[r²SCAN+rVV10] Al₇Sb₂Te₈ in P1, No. 1: formation energy = -0.4 eV/atom
[r²SCANh] Ca₂₄PdSn₃O₃₂ in Pm3̄m, No. 221: calculated band gap with spin-orbit coupling = 3.59 eV, density = 3.77 g/cm³, energy above competing phases = 9 meV/atom
[the study of a defect (r²SCAN+rVV10, along one configuration coordinate)] CaGeOSe₂ in P2₁2₁2₁, No. 19, selenium-site arsenic: room-temperature width of the acceptor's emission band = 0.38 eV, defect's Huang-Rhys factor = 12.0
[r²SCAN] Ba6ZrTi4TaN12 in P21/m, (100) surface (remark: on (100), C next to Ba, H to N): energy of CH4's fragments side by side in r2SCAN = 0.21 eV
[r²SCAN+rVV10] SrCu₂O₂ in I4₁/amd, No. 141: bulk modulus = 87 GPa
[r²SCAN] Sc₆Hf₂WC₈ in Cm, No. 8: magnetic moment = 0.0 μB/atom
[HSE06+D3] NH4Cu3W2S8 in R3m: calculated least direct gap = 2.55 eV, calculated band gap with spin-orbit coupling = 2.42 eV, density = 3.54 g/cm³, energy above competing phases = 162 meV/atom
[r²SCAN] LiFePt₂ in P4/mmm, No. 123: shear modulus = 56 GPa, Young's modulus = 146 GPa
[r²SCAN] Y₂CoOs₃Si₄ in P4₂/nnm, No. 134: bulk modulus = 169 GPa
[r²SCAN] ScWC2 in P63/mmc: shear modulus = 175 GPa, Young's modulus = 431 GPa
[r²SCAN] Ba4Sb2O in P4/nmm: formation energy = -1.8 eV/atom
[r²SCAN] WSiP₃(0001) in P3̄m1, No. 164: ionization potential = 5.2 eV
[r²SCAN] TlSr₂RhNb₂O₉ in P3̄m1, No. 164: bulk modulus = 185 GPa
[RPBE] ordered Cu₃Ga₀.₇₅Al₀.₂₅(1 1 1) in Im3̄m, No. 229, slab: large: adsorption energy of H by RPBE = -0.05 eV, adsorption energy of CH3 by RPBE = 1.03 eV, adsorption energy of H less that of CH3 by RPBE = -1.08 eV
[r²SCAN] Ba2TiS4 in Pnma: bulk modulus = 35 GPa
[GGA-PBEsol] HfSn₃ in P4₂/mnm, No. 136: volume = 27 Å³/atom
[r²SCAN] MnPd₃(303̄1) in P6₃/mmc, No. 194: work function = 4.7 eV
[r²SCAN] Ba₂PF in R3̄m, No. 166: density = 4.65 g/cm³, energy above competing phases = 100 meV/atom, cohesive energy = 4.33 eV/atom
[r²SCAN] Re3Si in P42/n: volume = 14 Å³/atom
[r²SCAN] Rb₂ZrTe₃O₁₂ in R3̄m, No. 166: mean surface energy of the equilibrium shape = 0.99 J/m², share of the equilibrium shape on its main form of face = 52 %, flatness of the equilibrium shape = 1, elongation of the equilibrium shape = 1.28, sphericity of the equilibrium shape = 0.92, formation energy of a 5 nm particle = -1.641 eV per atom
[HSE] Mg₂₃OsMo₈O₄₈ in R3, No. 146: density = 4.54 g/cm³
[r²SCAN] InSn4Te in R-3m: formation energy = -0.1 eV/atom
[r²SCAN+rVV10] RaNbO₃(112̄2) in P6₃/mmc, No. 194 (remark: may be polar): surface energy = 1.4 J/m2
[r²SCAN] Al₂(NH)(NH₂)N in P2₁, No. 4: volume = 9 Å³/atom